Simulation summary

Compound & Space group & System & Method & Remark & Result \\
\hline
SnNi₂Y₂ & Immm, no. 71 & - & PBEsol & - & lowest zone-center optical phonon frequency (negative if imaginary) 105.2 cm^-1; electron-phonon coupling parameter 0.399; mean free path of electrons at 300 K 4.539 nm \\
SnPb₂MgS₄ & P2/m, no. 10 & +1.2% uniaxial strain along [100] & r2SCAN & - & atomic volume 24 Å³/atom \\
GaPd₃Ca₂ & R-3m, no. 166 & - & AM05 & doubtful: it includes the strain energy of another functional's geometry & E_f -0.8 eV/atom \\
Al₂SrS₄ & I422, no. 97 & +1.6% biaxial strain in the (110) plane & r2SCAN+D3(BJ) & without LO-TO splitting & highest phonon wavenumber at q = 0 (without LO–TO splitting) 511 cm^-1 \\